With Boltzmann equation in PET-MAD, on a structure that the potential relaxed and DFT didn't, we obtain for LiGe2Te3 [C2/m] (temperature: 300) an average phonon linewidth as a percentage of frequency at 300 K from a BTE calculation with a machine learning potential (MLP) of 23.91 %.

Calculations on the (10-2) facet of angelellite (Fe4O3(AsO4)2) with r2SCAN+U yield an ionisation energy of 7.34 eV.

Calculations on Ge1 S2 Sc3 [Immm, orthorhombic] with r2SCAN+rVV10 yield a bulk modulus K of 97 GPa.

Calculations on B1 Cu1 S2 [I-42d, tetragonal] with AMSET without the carriers' screening of phonons (r2SCAN's bands fitted to HSE06's, with spin-orbit coupling) yield a p-type carrier mobility at 600 K computed with AMSET of 41 cm²/(V s), a peak thermoelectric power factor (PF) for holes calculated with AMSET at 600 K of 31.2 μW/(cm K²), an AMSET-predicted Seebeck coefficient α at nh = 10¹⁹ cm⁻³ and T = 600 K of 451 μV/K, a figure of merit zT at 600 K and optimal hole doping, using an assumed value of κl of 0.75, a second-best-axis μp at 600 K computed with AMSET of 40 cm²/(V s) and an inverse hole lifetime due to polar phonons in the impurity-free crystal at 600 K of 39.4 per ps.